{"compound": "W2GeSi3", "space_group": "C2/m", "system": "+1.5% uniaxial strain along [100]", "method": "SevenNet-0 (machine-learned potential)", "average volume per atom [Å3/atom]": 14.2}
{"compound": "Ga2MgGeN4", "space_group": "I-4", "system": "-0.75% biaxial strain parallel to (001)", "method": "HSE06@PBE", "calculated Eg^dir [eV]": 3.303}
{"compound": "GaIn2LuO6", "space_group": "R3", "system": "with the lattice vectors of ScIn2GaO6", "method": "DFT-PBEsol", "calculated Eg [eV]": 2.36}
{"compound": "In3P2As", "space_group": "Pmm2", "system": "-2% biaxial strain parallel to (001)", "method": "DFT-r2SCAN", "E_strained − E_unstrained [meV atom⁻¹]": 6.145, "average in-plane stress (tensile positive) [GPa]": -1.884}